WPt (Pmma) was studied in TM (remark: doubtful: it includes the strain energy of another functional's geometry), where its energy of formation equals -0.22 eV per atom. In experiments on Mg2Ga (P-62c), the formation enthalpy is -27.2 kJ/mol (derived from measured fusion and liquid mixing enthalpies, fusion and mixing calorimetry). Within DFT (r2SCAN), Mg2Ga (P4/nmm) is found to have an energy of formation of -0.11 eV per atom. HgSc4Sb4S (R3m) was studied in WC (remark: doubtful: it includes the strain energy of another functional's geometry), where its energy of formation equals -0.43 eV per atom. PtZnC4N4 (P42/mcm) was studied in r²SCAN+rVV10, where its energy of formation equals 0.10 eV per atom. Within SevenNet-0 (machine-learned potential), RbAgPbF6 (P312) is found to have an energy of formation of -1.97 eV per atom. Within hybrid DFT (HSE06), Mg2Cd2STe3 (Pmm2) is found to have an energy of formation of -0.89 eV per atom. Within DFT (r2SCAN), Cd2SrS3 (Immm) is found to have an energy of formation of -1.29 eV per atom. Fe3CoB2 (Fmm2) was studied in SCAN (remark: doubtful: it includes the strain energy of another functional's geometry), where its energy of formation equals -0.28 eV per atom. SrLaAu2Ga2 (P-3m1) was studied in DFT (r2SCAN), where its energy of formation equals -0.78 eV per atom. K2Zn2STe2 (C2/m) was studied in r²SCAN+D4 (remark: doubtful: it includes the strain energy of another functional's geometry), where its energy of formation equals -0.98 eV per atom. Ti2WIn (P4/mmm) was studied in DFT (PBEsol), where its energy of formation equals -0.21 eV per atom. Zn2As3Br (C2/c) was studied in DFT (LDA), where its energy of formation equals -0.36 eV per atom. TaNb3Ru2 (Amm2) was studied in DFT (PBEsol), where its energy of formation equals -0.20 eV per atom. InGa5N5Sb (P3m1) was studied in hybrid DFT (HSE06), where its energy of formation equals -0.22 eV per atom. Within DFT (r2SCAN), ZnGa2SSe3 (P1) is found to have an energy of formation of -0.80 eV per atom. Within DFT (LDA), In6PSb5 (C222) (remark: doubtful: it includes the strain energy of another functional's geometry) is found to have an energy of formation of -0.11 eV per atom. Measurements on SrO (Fm-3m) find a formation enthalpy of -590.4 kJ/mol (298 K). rock-salt SrO (Fm-3m) was studied in DFT (r2SCAN) (remark: doubtful: it includes the strain energy of another functional's geometry), where its energy of formation equals -3.01 eV per atom. SnSi5 (P3m1) was studied in DFT (PBEsol), where its energy of formation equals 0.10 eV per atom. Experiment gives CaF2 (Fm-3m) a formation enthalpy of -1215 kJ/mol (fluorite, 298 K). Within PBEsol+D3, fluorite calcium fluoride (initial structure: fluorite) is found to have an energy of formation of -4.30 eV per atom. Within hybrid DFT (HSE06), CsC2N2Br (R-3m) is found to have an energy of formation of 0.08 eV per atom. Within hybrid DFT (HSE06), In3GaAl2N6 (P3m1) is found to have an energy of formation of -0.45 eV per atom. Within hybrid DFT (HSE06), Mo3B2 (P4/mbm) (remark: doubtful: it includes the strain energy of another functional's geometry) is found to have an energy of formation of -0.41 eV per atom. Cu2HgSiSe4 (I-42m) was studied in PBEsol+D3(BJ), where its energy of formation equals -0.22 eV per atom. Within PET-OMat-S (machine-learned potential), ZrPtSn (F-43m) is found to have an energy of formation of -1.04 eV per atom. Within r²SCAN+D3(BJ)-ATM, ZrWAlC (P-3m1) is found to have an energy of formation of -0.36 eV per atom. VWRhAu (Pmmm) was studied in hybrid DFT (HSE06), where its energy of formation equals -0.02 eV per atom. Within r²SCAN+rVV10, Zr2FeGe (P21/m) is found to have an energy of formation of -0.44 eV per atom. Within rev-vdW-DF2, Ti4GeC2S (P-6m2) is found to have an energy of formation of -1.16 eV per atom. LaBiInS4Cl (Cm) was studied in MACE-MPA-0+D3(BJ) (machine-learned potential), where its energy of formation equals -1.31 eV per atom. Within DFT (r2SCAN), SrCu2O2 (I41/amd) is found to have an energy of formation of -1.55 eV per atom. K2AlH5 (P4/mmm) was studied in SCAN (remark: doubtful: it includes the strain energy of another functional's geometry), where its energy of formation equals -0.33 eV per atom. Within PET-MAD-S 1.6 (machine-learned potential), TaNbB4 (Pmmm) (m/n superlattice, m = 1, n = 1) is found to have an energy of formation of -0.74 eV per atom.